With LAK on r2SCAN geometries, we obtain for a Zn atom (bonded to 5 O; 3.35 Å from the defect) at interstitial H (charge -1; as a hydroxyl; nearest metals Ga at 2.5 Å, Ga at 2.5 Å, Ga at 2.8 Å, Ga at 2.9 Å and In at 3.0 Å) in amorphous InGaZnO4 (remark: such values missed their lab check; a learned potential made the glass; metals trap two of the electrons, and in HSE06 such forms are almost never as stable as charge +1; includes a lasting rearrangement of the glass) a ⁶⁷Zn quadrupole coupling constant (C_Q) of -12.5 MHz.